| Compound | System | Functional | Remark | E_mig for one 2.78 Å hop (second-shortest jump length) [eV] |
|---|---|---|---|---|
| rutile TiO2 | O diffusion via vacancies, q=+2 | HSE | not checked against measurements | 1.27 |